{"compound": "clean (0001) surface of ruthenium", "system": "bis(ethylcyclopentadienyl)ruthenium adsorbed on a full inhibitor layer of hexafluoroacetylacetone (enol) (bound by Hhfac → C5HO2F6* + ½ H2; 2.5 per nm²), 1.57 nm² surface unit cell", "method": "transition-state theory on rev-vdW-DF2//r²SCAN+rVV10", "remark": "not checked against measurements; with estimated vibrations", "log10 of the rate coefficient for molecular desorption in s⁻¹ at 150 °C": 12.2}
{"compound": "methyl-functionalized amorphous SiO2 (model of SiOCH) with 2.8 Si-CH3/nm² and 1.4 OH/nm²", "system": "Mo(CO)6 adsorbed, 1.45 nm² surface unit cell", "method": "transition-state theory on rev-vdW-DF2//r²SCAN+rVV10", "remark": "not checked against measurements; one patch of a glass that a learned potential made; the slab may have a lower form", "log10 of the rate coefficient for molecular desorption in s⁻¹ at 150 °C": 12.3}